LiCuBr4 [P-1]
functional: r2SCAN+rVV10
density: 4.43 g cm⁻³
energy relative to competing phases: 103 meV/atom
cohesive energy: 2.63 eV/atom

CsMoO2N [Pbcm]
functional: r2SCAN
E_form: -1.67 eV/atom